compound & system & theory & remark & ΔE relative to the wurtzite film [meV per formula unit] \\
\hline
AlN with dual cation substitution by Mg (16.7%) and Si (16.7%) in the layered-hexagonal (h-BN-type) phase, layers held planar & wz (0001) in-plane lattice, ε∥ = +2%, 1 SQS, Al₃₂Mg₈Si₈N₄₈ & r2SCAN & not checked against measurements & 307.3 \\
layered hexagonal (held flat) Al0.75Sc0.25N with Si on 6.25% of the cation sites and compensating vacancies on 2.08% of the cation sites & clamped to the wurtzite phase's (0001) plane at +1% biaxial strain, one quasi-random Al32Sc12Si3N48 cell & PBEsol & not checked against measurements & 186.0 \\
AlN with 6.25% cation-site Zr doping compensated by 2.08% cation-site vacancies in the layered-hexagonal (h-BN-type) phase, layers held planar & wz (0001) in-plane lattice, ε∥ = +3%, 1 SQS, Al₄₄Zr₃N₄₈ & r2SCAN+rVV10 & not checked against measurements & 140.9 \\
layered hexagonal (held flat) AlN with Zn on 16.7% of the cation sites and Hf on 16.7% of the cation sites & clamped to the wurtzite phase's (0001) plane at -3% biaxial strain, one quasi-random Al32Zn8Hf8N48 cell & r2SCAN+rVV10 & not checked against measurements & 522.1 \\
GaN with dual cation substitution by Zn (8.33%) and Hf (8.33%) in the layered-hexagonal (h-BN-type) phase, layers held planar & wz (0001) in-plane lattice, ε∥ = 0%, 1 SQS, Ga₄₀Zn₄Hf₄N₄₈ & LDA & not checked against measurements & 450.3 \\
AlN with dual cation substitution by Ca (16.7%) and Zr (16.7%) in the layered-hexagonal (h-BN-type) phase, layers held planar & wz (0001) in-plane lattice, ε∥ = -1%, 1 SQS, Al₃₂Ca₈Zr₈N₄₈ & PBEsol & not checked against measurements & 321.7 \\
AlN with 6.25% cation-site Si doping compensated by 2.08% cation-site vacancies in the layered-hexagonal (h-BN-type) phase, layers held planar & wz (0001) in-plane lattice, ε∥ = -1%, 1 SQS, Al₄₄Si₃N₄₈ & r2SCAN+rVV10 & not checked against measurements & 480.6 \\
Al₀.₇₅Sc₀.₂₅N with 6.25% cation-site Zr doping compensated by 2.08% cation-site vacancies in the layered-hexagonal (h-BN-type) phase, layers held planar & wz (0001) in-plane lattice, ε∥ = -2%, 1 SQS, Al₃₂Sc₁₂Zr₃N₄₈ & LDA & not checked against measurements & 275.9 \\